Simulation summary

Cl6GeK2Zn (R3, no. 146), +3% (10-10) biaxial strain by HSE06 → lowest optical phonon frequency at Γ (imaginary shown as negative) 32.03 cm-1